Calculations on the hexagonal AuSn (0001)/tetragonal ZrO2 (100) interface, lattice match 4 with r²SCAN+rVV10 yield a shortest interatomic distance across the interface of 2.16 Å and an interface dipole Δ of 1.09 eV. Calculations on the hexagonal Mg (0001)/bcc Cr (111) interface with r²SCAN+rVV10 yield a work of separation of 2.34 J m-2, a shortest interatomic distance across the interface of 2.60 Å and a work function of the film minus that of the substrate of 0.115 eV. Calculations on hexagonal NbAu2 (11-20) on a tetragonal SrWO4 (001) substrate with r²SCAN+rVV10 with HSE06 band edges (remark: this method failed a lab check: a barrier's change between two metals on one substrate) yield a φBn of 1.78 eV and a φBp of 4.17 eV. With r²SCAN+rVV10, we obtain for the CsCl-type NdZn (110)/antiperovskite Sr3BiN (110) interface a shortest interatomic distance across the interface of 2.29 Å and an interface dipole Δ of 2.22 eV. With r2SCAN, we obtain for a Zr3Bi/a-HfO2 stack (remark: a learned potential made the glass) a workfunction of the detached gate metal of 3.47 eV and a W_sep (unrelaxed) of 2.09 J m-2. Calculations on cation-ordered rock-salt Li3NbO4 (110) covered by hexagonal MoS2 (0001) with r²SCAN+rVV10 with HSE06 band edges yield a VBO (film relative to the substrate) of 1.52 eV and a CBO (film relative to the substrate) of -2.51 eV. With r²SCAN+rVV10, we obtain for barium cadmium sulfide (BaCdS2) (Pnma) a ρ_calc of 4.95 g/cc, an E_hull (compound itself excluded from the hull) of 12 meV/atom and a cohesion energy of 4.06 eV per atom. With r²SCAN+rVV10, we obtain for the α-Zn2SiO4 (21-31)/SiO2 (101) (I-42d) interface a work of separation of 1.23 J m-2, a shortest interatomic distance across the interface of 1.61 Å and an interface dipole Δ of -0.341 eV. Calculations on the rhombohedral Ni3S2 (01-12)/cubic ZnAl2O4 (110) interface, lattice match 2 with r²SCAN+rVV10 yield a shortest interatomic distance across the interface of 1.88 Å and an interface dipole Δ of 0.590 eV. Calculations on a film of Rh (111) on ZrO2 (001) (baddeleyite type) with r²SCAN+rVV10 (remark: this method failed a lab check: a work of adhesion's change between two substrates) yield a work of separation of 1.58 J m-2, an adhesion work (no more than twice the surface energy of the metal) of 1.58 J m-2 and an angle of contact of 114 degrees. With r²SCAN+rVV10, we obtain for the monoclinic Bi2In4S9 (100)/tetragonal Bi2O2Se (103) interface a work of separation of 0.420 J m-2, a shortest interatomic distance across the interface of 2.60 Å and an interface dipole Δ of 1.36 eV. With r²SCAN+rVV10, we obtain for the orthorhombic LaRh (001)/λ-LaBO3 (011) interface (remark: this method failed a lab check: work of separation) a work of separation of 1.46 J m-2. Calculations on face-centered cubic Ag (110) on an orthorhombic TlF (001) substrate, lattice match 3 with r²SCAN+rVV10 with HSE06 band edges (remark: this method failed a lab check: a barrier's change between two metals on one substrate) yield a φBn of 0.881 eV and a φBp of 2.61 eV. With r²SCAN+rVV10, we obtain for single-layer MoSi2N4 supported on Os (0001) a Wad (unrelaxed) of 0.446 J m-2, a vertical distance between the monolayer and the surface of 3.44 Å, a work function Φ of the contact of 5.40 eV and a vacuum-level shift ΔE_vac upon sheet adsorption of -0.896 eV. Calculations on R32 Ga7Te10(01-12) on F-43m InP(110) with r²SCAN+rVV10 yield a work of separation of 0.643 J m-2, a shortest interatomic distance across the interface of 2.31 Å and an interface dipole Δ of 0.134 eV. With HSE06+SOC, we obtain for an In0.375Ga0.625As/In0.8125Ga0.1875P heterostructure (substrate: In0.375Ga0.625As(110)) a CBO (second layer relative to the first layer) of 0.281 eV, a VBO (first layer relative to the second layer) of 0.464 eV, a theoretical band gap of the first layer of 0.751 eV and a theoretical band gap of the second layer of 1.50 eV.